First-principles data

compound & theory & remark & calculated optical band gap (Tauc) [eV] & refractive index (633 nm) \\
\hline
non-crystalline Hf₀.₃₁Al₀.₂₈Ta₀.₂₁Si₀.₂O₁.₉₆₅ & r2SCAN with HSE06's shift & a learned potential made the glass & 5.323 & 1.852 \\
amorphous Hf39La31Zr30 oxynitride with 38% N & r2SCAN with HSE06's shift & a learned potential made the glass & 3.305 & 2.383 \\